DFT results

Q: What does DFT-PBEsol give for Zn<sub>2</sub>Al (C2/m, monoclinic) (lattice fixed to that of Au<sub>2</sub>Al) (remark: without LO-TO splitting)?
A: The highest-frequency Γ mode without LO–TO splitting is 239 cm^-1.

Q: What does r²SCAN+D4 give for cubic ZnO<sub>2</sub> (biaxial ε<sub>∥</sub> = +0.5%, (110) plane) (remark: without LO-TO splitting)?
A: The highest-frequency Γ mode without LO–TO splitting is 883 cm^-1.

Q: What does DFT-r2SCAN give for AlBP<sub>2</sub> (R3m, rhombohedral) (uniaxial ε_[0001] = +2%, ε<sub>⊥</sub> = 0) (remark: without LO-TO splitting)?
A: The highest-frequency Γ mode without LO–TO splitting is 686 cm^-1.

Q: What does PET-OMAD-S (machine-learned potential) give for Ta<sub>4</sub>NbW (C2/m, monoclinic) (biaxial ε<sub>∥</sub> = -0.8%, (010) plane) (remark: without LO-TO splitting)?
A: The highest-frequency Γ mode without LO–TO splitting is 200 cm^-1.

Task: estimate the r²SCAN+D3(BJ)-ATM result for ordered Hf<sub>0.5</sub>Ti<sub>0.5</sub>O<sub>2</sub> (I-4m2, tetragonal) (remark: without LO-TO splitting).
Answer: highest-frequency Γ mode without LO–TO splitting 688 cm^-1

Q: What does DFT-PBEsol give for NbIrCo (P6<sub>3</sub>/mmc, hexagonal) (remark: without LO-TO splitting)?
A: The highest-frequency Γ mode without LO–TO splitting is 255 cm^-1.

Task: estimate the DFT-r2SCAN result for VMoF<sub>6</sub> (R-3, rhombohedral) (remark: without LO-TO splitting).
Answer: highest-frequency Γ mode without LO–TO splitting 528 cm^-1

Task: estimate the DFT-r2SCAN result for ordered BeS<sub>0.5</sub>Se<sub>0.5</sub> (P-4m2, tetragonal) (at a pressure of 8 GPa) (remark: without LO-TO splitting).
Answer: highest-frequency Γ mode without LO–TO splitting 679 cm^-1